amorphous In-Ga-Zn oxide (In:Ga:Zn = 3:2:1), Zn atom (bonded to 4 O; 2.71 Å from the defect) at interstitial H (charge +1; as a hydroxyl; nearest metals Zn at 2.4 Å, In at 2.5 Å, Zn at 2.5 Å, Ga at 2.6 Å and Zn at 2.7 Å) by LAK on r2SCAN geometries (remark: such values missed their lab check; a learned potential made the glass) -> ⁶⁷Zn quadrupole coupling C_Q (eQV_zz/h) 19.7 MHz
interstitial O near the SiO2/Si(111) interface, depth 0.7 Å in Si (interface 1), bonded to 2 Si in charge state 0 and to 2 Si in charge state -2 by DFT (r2SCAN) (remark: one site in one model; shallow levels aren't counted) -> thermodynamically stable charge state across the entire band gap of Si 0.00 e
Sb-doped diamond (Fd-3m) with [Sb] = 2.8×10²¹ cm⁻³ (1.56 at.% on C sites), periodically repeated neutral dopants, lattice constants fixed at the undoped r2SCAN values, no SOC by LAK on r2SCAN geometries (remark: the same calculation in HSE06 missed its lab check) -> theoretical ΔE_g on doping (host-like band edges) -0.366 eV
a rearranged form of amorphous SiO2 with free OH, after adsorbing 5.5 HF per nm², 1.45 nm² cell by r2SCAN+rVV10 (remark: a rebuilt layer, which a real surface needn't reach; one patch of a glass that a learned potential made) -> shift of the vacuum level from the unmodified surface, relative to the potential deep in the slab 0.56 eV
amorphous In-Ga-Zn-O (In:Ga:Zn = 5:1:6), Zn atom (bonded to 5 O; 3.97 Å from the defect) at interstitial H (charge +1; as a hydroxyl; nearest metals Zn at 2.5 Å, Zn at 2.5 Å, Zn at 2.5 Å, Zn at 2.6 Å and Zn at 2.8 Å) by DFT (r2SCAN) (remark: not checked against measurements; a learned potential made the glass; includes a lasting rearrangement of the glass; without the cell's charged background, about 0.2 eV higher per unit of positive charge; with the core hole its sign may differ) -> initial-state contribution to the Zn 1s binding energy shift from the average over Zn atoms in the defect-free film 0.14 eV, Zn 1s BE shift (initial state only, same atom, defective minus pristine) 0.07 eV
thermal ALD of HfN on Hf/N-terminated HfN(100) from HfCpCl3, then N2H4, doses: 10 Pa for 2 s then 100 Pa for 10 s, with 5 s purges by a mean-field microkinetic model on optB88-vdW//rev-vdW-DF2 (worse than guessing on published processes) (remark: this model missed its lab check; the model lacks some of a nitride's states, so a lack of growth may be false; growth from the precursor alone may be false; the model has no sink for the precursor's carbon, so any that stays limits growth; saturation is unsure, as dense layers rebuild the surface; no growth of HfN; that may be false, as this functional puts deposition too far uphill) -> net Hf growth per cycle at 400 °C 0.028 atoms/nm², net N growth per cycle at 400 °C 0.037 atoms/nm²
cubic zinc sulphide, Li-for-Zn substitution by DFT (r2SCAN) -> number of unpaired electrons per defect of charge 0 1, number of unpaired electrons per defect of charge -1 0.0
bare (0001)-oriented α-Al2O3 substrate, ordered monolayer of the thiol C7H8S (R-SH → RS* + H*, R = benzyl, H* on a surface anion) by optB88-vdW on rev-vdW-DF2 geometries (remark: this kind of calculation missed its lab check) -> coverage Γ of lowest E per molecule (tested at 2.56, 3.41 and 5.11) 2.56 molecules/nm²